DFT results

compound & symmetry & system & functional & remark & result \\
\hline
InGaPSb & P3m1 & +2% biaxial strain in the (0001) plane, other dimensions held & GGA-PBE & without LO-TO splitting & top zone-centre optical mode 285 cm⁻¹ \\
orthorhombic HfZr$_{2}$TiN$_{4}$ & No. 44 & - & PET-MAD-S 1.6 (machine-learned potential) & - & enthalpy of formation -1.91 eV per atom \\
FeNbSe4 & P-6m2 & +0.75% uniaxial strain along [11-20] & rev-vdW-DF2 & - & magnetic moment per atom 0.24 μB/atom \\
Ca2RuCrO6 & P4/mmm & - & PBE+U & - & magnetic moment per atom 0.00 μB/atom \\